wurtzite-type AlN doped with zinc on 2.08% of the cation sites and oxygen on 2.08% of the anion sites, zero external stress, random alloy modelled by one Al47ZnN47O SQS, no domain walls; LDA (remark: the same calculation in r2SCAN+rVV10 missed its lab check); d33: 5.9 pm/V; d31: -2.5 pm/V; d15: -3.2 pm/V; d33,f piezo coefficient of a clamped thin film (c-axis direction): 4.44 pm/V
P at the (10-13)[1-210] symmetric tilt grain boundary of hcp Ru, 1 solute atom per 0.67 nm²; r2SCAN (remark: only its sign was checked against measurements; the host has moments that may be an artifact); Δ(2γ_int) per solute atom in the Rice-Wang model, solute in the as-cleaved position (negative = embrittling): -1.61 eV; change in ideal work of separation per area, solute remaining where cleavage leaves it: -0.39 J/m^2